Computed values

Formula; Space group; Method; Remark; Result
CuLaZn₂; R3m, #160; PBEsol; -; "density of states N(E) averaged over approximately EF ± 0.2 eV 0.730 states/eV per atom; mean Fermi speed 3.982 10⁵ m/s; Hill shear modulus 24.94 GPa; aggregate Young's modulus Y (VRH) 67.14 GPa; second-order elastic constant C11 129.7 GPa; second-order elastic constant C12 56.73 GPa"
BiCu₂Tl; Pmmn, #59; PET-OMat-S (machine-learned potential); -; volume 21.3 Å³/atom
Pb3Zn2S3Te2; R3m; BEEF-vdW; doubtful: it includes the strain energy of another functional's geometry; E_f -0.42 eV/atom
Al₃Ge₂LiY₃; P6̄2m, #189; r²SCAN+SOC; -; E_f -0.68 eV/atom